[r2SCAN+rVV10] tetragonal HfO2 (P42/nmc), polar-phase (111) in-plane lattice, ε∥ = -1%, this phase in its lowest-energy epitaxial orientation: average Bader charge of Hf = 2.74 e, average Bader charge of O = -1.37 e
[ωB97M-V/SMD//B3LYP-D4] cleavage of the Si–O bond in Si(CH3)3-OH, a molecular model of low-k organosilicate glass, by aqueous H3PO4, with 3 extra water molecules treated explicitly, 1 mol L⁻¹ etchant, direct pathway involving no adduct (remark: this method missed its lab check; the change with temperature is unreliable; a structure keeps a stray imaginary mode): ΔG‡(80 °C, largest rise from reactants or any earlier minimum) = 94.9 kJ mol⁻¹, log10 of the Eyring rate constant per bond (s⁻¹) at 80 °C and 1 M etchant = -1.2, ΔG‡(160 °C, largest rise from reactants or any earlier minimum) = 107.8 kJ mol⁻¹, log10 of the Eyring rate constant per bond (s⁻¹) at 160 °C and 1 M etchant = 0.0
[r²SCAN] amorphous InGaZnO4, Zn atom (bonded to 4 O; to 5 O without the defect; 2.35 Å from the defect) at an O vacancy holding one H (charge -1; as H on metal; the missing O was bonded to 1 In and 2 Zn; nearest metals Zn at 1.9 Å, In at 2.2 Å, Zn at 2.4 Å, Ga at 3.0 Å and Zn at 3.5 Å) (remark: not checked against measurements; a learned potential made the glass; metals trap two of the electrons, and in HSE06 such forms are almost never as stable as charge +1; without the cell's charged background, about 0.2 eV higher per unit of positive charge; with the core hole its sign may differ): initial-state Zn 1s core-level binding energy shift relative to the Zn average in the defect-free film = 0.33 eV, initial-state Zn 1s core-level binding energy shift relative to the same atom in the defect-free structure = 0.36 eV
[harmonic transition-state theory on RPBE//rev-vdW-DF2] reaction MoHCp2* → MoH(Cp)* + (Cp)* on Si-terminated hexagonal MoSi2(10-11) (remark: a stray imaginary mode, so a lower structure may lie near; the surface itself rearranges; no saddle was found on the path): log10 of the backward rate constant in site⁻¹ s⁻¹ at 300 °C and unit coverages = -0.2
[RPBE//r2SCAN+rVV10] HfF4(100) with one added HfF4 unit, reaction HfBr2* + F* + HBr(g) → HfBr3* + HF(g) at the added Hf atom (originally bonded to 6 F), 1.52 nm² cell (remark: not checked against measurements): ligand uptake energy (negative = exothermic) = 0.41 eV
[LDA] wurtzite GaN with 16.7% Mg and 16.7% Ti on the cation sublattice, (0001) epitaxial film, 0% biaxial strain, alloy modeled by one Ga32Mg8Ti8N48 SQS (remark: not checked against measurements): thickness coupling coefficient kt² = 4.3 %
[binary-encounter-Bethe (BEB) theory on Hartree-Fock orbitals with an ωB97M-V threshold] gaseous NbCl5(NH3), name: amminepentachloroniobium (remark: not checked against measurements; Hartree-Fock's electronic state may differ from DFT's): total cross section for ionization by electron impact at 100 eV = 20.8 Å², total cross section for ionization by electron impact at 200 eV = 16.4 Å², total cross section for ionization by electron impact at 500 eV = 9.52 Å², total cross section for ionization by electron impact at 1000 eV = 5.75 Å²
[ωB97X-D3(BJ)] reactant complex of the gas-phase reaction Ru(EtCp)(dmpd) + C6H5OH → Ru(OC6H5)(dmpd) + EtCpH, singlet; second reactant: a molecular model of a phenolic hydroxyl; surface modeled: an oxidised carbon mask, or a resist; EtCpH: 1-ethylcyclopentadiene, dmpd: 2,4-dimethylpentadienyl: length of the Ru–C bond that is cleaved in the reaction = 2.18 Å, bond order (Mayer) of the Ru–C bond broken on going from reactants to products = 2.25, length of the H–O bond that is cleaved in the reaction = 0.98 Å, bond order (Mayer) of the H–O bond broken on going from reactants to products = 0.89, Ru–O separation for the bond created by the reaction = 3.55 Å, bond order (Mayer) of the Ru–O bond formed on going from reactants to products = 0.00
[transition-state theory on r2SCAN+rVV10] stepped silicon (001)-(2×1) surface, rebonded SB edge structure, all other surface sites capped by H, reaction Si(SiH3)4(g) → Si(SiH3)3* + SiH3* (dissociative adsorption) at two neighbouring rebonded atoms at a step's foot (bare Si and bare Si), cell cross-section 4.73 nm² parallel to the surface (remark: this method missed its lab check on barriers; a barrierless path may exist): log₁₀ of the first-order rate constant for reaction from the adsorbed state, in s⁻¹, at 400 °C = 9.3, log₁₀ of the first-order rate constant for reaction from the adsorbed state, in s⁻¹, at 600 °C = 10.1, log₁₀ of the first-order rate constant for reaction from the adsorbed state, in s⁻¹, at 800 °C = 10.5, log₁₀ of the first-order rate constant for reaction from the adsorbed state, in s⁻¹, at 1000 °C = 10.9
[r²SCAN] Al3Sc (Pm-3m), B trapped at a vacancy of Al, B next to 4 Al and 4 Sc: partial charge on boron from Bader analysis = -2.28 e, B Bader volume = 21.7 Å^3
[r2SCAN+rVV10] bare Si0.5Ge0.5(100), with buckled dimers (p(2×2)), etch step Cl2(g) → Cl (on 1 Ge) + Cl (on 1 Si) (Cl2 breaking its Cl-Cl bond), computational cell spanning 1.22 nm² in the surface plane (remark: its k-points omit Γ, so the gap may be too wide; one random arrangement of the alloy): highest occupied level of the slab relative to the vacuum level before reaction = -5.29 eV, vacuum-referenced lowest unoccupied eigenvalue of the slab prior to the step = -4.72 eV
[scalar-relativistic r2SCAN] two-atom system of uncharged Sr and Pt in free space, lowest-lying state found, unrestricted orbitals: expectation value of S² at a separation of 1.4 Å = 0.00, expectation value of S² at a separation of 1.5 Å = 0.00, expectation value of S² at a separation of 1.6 Å = 0.00, expectation value of S² at a separation of 1.8 Å = 0.00, expectation value of S² at a separation of 2 Å = 0.00, expectation value of S² at a separation of 2.2 Å = 0.00